detailed balance with unit sticking on optB88-vdW//rev-vdW-DF2 predicts that CH₃I adsorbed on the Mo (110) facet (remark: the same calculation in rev-vdW-DF2 missed its lab check on binding energies) has a base-10 logarithm of the desorption rate constant in s⁻¹ at 200 °C of 2.1, a base-10 logarithm of the desorption rate constant in s⁻¹ at 300 °C of 4.3 and a base-10 logarithm of the desorption rate constant in s⁻¹ at 400 °C of 5.8.